First-principles data

Task: estimate the HSE06 result for ordered Al0.75Ga0.25As in P-43m (+3% biaxial strain in the (111) plane).
Answer: calculated energy gap 1.42 eV
Experimentally, unstrained Al0.75Ga0.25As (alloy, F-43m) has a band gap of 2.0 eV (300 K, indirect, Schottky barrier photoresponse).

Task: estimate the GW (G0W0@PBEsol) result for ordered AlP0.5As0.5 in P3m1 (+2% biaxial strain in the (0001) plane).
Answer: calculated energy gap 1.91 eV